First-principles data

Compound & Case & Theory & Remark & Result \\
\hline
low-cristobalite SiO$_{2}$(101) carrying 4.9 single silanol (≡Si–OH) sites per nm² & etch step (*O)3SiCl + HF(g) + H2O(g) → (*O)2SiClF + *OH + H2O(g) (HF breaking the Si-O back bond, with H2O as the proton's relay), 1.63 nm² supercell & r²SCAN+rVV10 & - & vacuum-referenced energy of the slab's highest occupied state after reaction and desorption of any volatile product -8.13 eV; E$_{LUMO}$ of the reacted slab (E$_{vac}$ = 0, any gas product removed) -1.50 eV; outward surface dipole change per cell from before to after the step, with any gas-phase product removed 0.17 e Å \\
Si(110), with one H on each top Si atom & etch step (*Si)(*SiH)2SiF + HF(g) → (*Si)(*SiH)SiF2 + *SiH2 (HF breaking the Si-Si chain bond), 1.25 nm² cell & r²SCAN+rVV10 & its k-points omit Γ, so the gap may be too wide & slab HOMO energy vs. vacuum before the reaction step -5.45 eV; position of the slab's lowest empty level prior to reaction, with the vacuum level set to zero -3.37 eV \\
β-Si$_{3}$N$_{4}$(0001) with surface group densities of 6.0 nm⁻² (OH) and 6.0 nm⁻² (NH) & full inhibitor layer of bis(dimethylamino)dimethylsilane (bound by SiMe2(NMe2)2 + H* → SiC4H12N* + C2H7N), surface cell area 1.50 nm², 2.0 molecules nm⁻² & r²SCAN+rVV10 & one edge is a state of the slab's back; the slab has a lower form & highest occupied level of the slab relative to vacuum -5.11 eV; E$_{LUMO}$ of the slab relative to E$_{vac}$ -0.45 eV \\
amorphous HfO$_{2}$ surface with an initial OH density of 6.7 nm⁻², after uptake of 6.7 HF nm⁻² & surface unit cell of 1.20 nm² & HSE06//r²SCAN+rVV10 & a rebuilt layer, which a real surface needn't reach; one patch of a glass that a learned potential made & valence band maximum of the slab relative to vacuum -7.43 eV; conduction band edge position of the slab vs. vacuum -1.84 eV \\